MVS predicts that orthorhombic Cu₂W₃Ta (Cmmm) (+3% uniaxial strain along [010]) has a density of states N(E) averaged over approximately E_F ± 0.2 eV of 0.708 states/eV per atom.
PBEsol+DMFT predicts that monoclinic Mn₈CaSrAs₄ (P2/m) has a calculated bandgap of 0.0 eV.
PBEsol gives MgCd3Te4 (Pm-3m) a cell volume per atom of 27 Å³/atom.
HSE12s predicts that tetragonal Pd₆ZrLa (P4/mmm) (+1.5% uniaxial strain along [100]) has a calculated bandgap of 0.0 eV.
HSE06 predicts that rutile WO₂ (P4₂/mnm) (remark: doubtful: it includes the strain energy of another functional's geometry) has a formation energy per atom of -1.8 eV atom⁻¹. Experimentally, WO2 (P21/c) has a formation enthalpy of -137 kcal/mol.
PBEsol+D3(BJ) predicts that tetragonal Ag₄SrGe₃ (P4/mmm) has a calculated bandgap of 0.0 eV.
HSE06 predicts that orthorhombic CuCsSe (Cmcm) has a formation energy per atom of -0.9 eV atom⁻¹.
LDA predicts that wurtzite LiBr (P6₃mc) (at 4.5 GPa) has a hole conductivity effective mass (directional harmonic mean) of 0.827 mₑ.